crystal & symmetry & case & functional & remark & spin density integrated over the atom's Voronoi cell [electrons] \\
\hline
monoclinic HfO2 & P21/c & N on O's site next to Ti on Hf's site, charge 0, spin 1/2, on the O site with 3 Hf at a mean 2.08 Å, about C1 symmetry, nucleus: Hf with 6 O at 2.04 to 2.24 Å and 1 N at 2.16 Å, 2.16 Å from the atom with the most spin & DD-PBE0 on HSE06 geometries & this charge is never the stable one & 0.004 \\
4H-SiC & P63mc & Al on Si's site next to Mg on Si's site, 4H polytype, charge 0, spin 3/2, on the hexagonal site of Si and the quasi-cubic site of Si, about Cs symmetry, nucleus: Si with 4 C at 1.86 to 1.89 Å, 3.69 Å from the atom with the most spin, mean of 2 alike & r2SCAN on HSE06 geometries & - & 0.002 \\
diamond cubic Si & Fd-3m & Ga on Si's site next to interstitial Mn, charge 0, spin 2, about Cs symmetry, nucleus: Mn with 9 Si at 2.45 to 2.80 Å and 1 Ga at 2.49 Å, part of the defect and with the most spin & DD-PBE0 on HSE06 geometries & - & 3.527 \\